DFT results

compound	system	functional	remark	E_vac − E_CBM [eV]	lab value
MgO	(110) face, film thickness 9.0 Å	HSEsol	-	2.4	MgO (rocksalt, Fm-3m): electron affinity = 0.85 eV (300 K)
Ga2TeSe	sheet	LDA	doubtful	4.3	-